Calculations on the gas-phase reaction of RhH(PF3)3 with SiH2Cl2 giving the oxidative-addition product RhH(SiH2Cl)Cl(PF3)3 with ωB97M-V//ωB97X-D3(BJ) (remark: this method missed its lab check on activation energies) yield an activation enthalpy at 298 K relative to the separated reactants on the singlet surface of 24.1 kJ mol⁻¹. With r²SCAN-D4//ωB97X-D3(BJ), we obtain for the silylation channel of the gas-phase InCl3 + Si2Cl6 reaction leading to In(SiCl3)Cl2 + SiCl4 (remark: not checked against measurements) an activation enthalpy at 298 K relative to the separated reactants on the singlet surface of 131.6 kJ mol⁻¹. Calculations on the gas-phase reaction TiEt4 + H2S → TiEt3(SH) + C2H6 with ωB97M-V//PBE0-D3(BJ) (remark: not checked against measurements; the barrier from the reactants' complex may be much higher) yield a single-step enthalpy barrier at 298 K from separated reactants of 31.2 kJ mol⁻¹, an apparent Gibbs free energy barrier of the single step at 298 K and 1 bar, relative to infinitely separated reactants of 86 kJ mol⁻¹, an apparent Gibbs free energy barrier of the single step at 500 K and 1 bar, relative to infinitely separated reactants of 122 kJ mol⁻¹ and an apparent Gibbs free energy barrier of the single step at 700 K and 1 bar, relative to infinitely separated reactants of 157 kJ mol⁻¹. With PW6B95-D3(BJ)//ωB97X-D3(BJ), we obtain for the protonolysis reaction SiHCl3(g) + CH3CH2OH(g) → SiHCl2OCH2CH3(g) + HCl(g) (remark: the same calculation in ωB97M-V missed its lab check on activation energies; part of the path wasn't followed, so the barrier may be higher) an activation enthalpy at 298 K relative to the separated reactants on the singlet surface of 41.4 kJ mol⁻¹.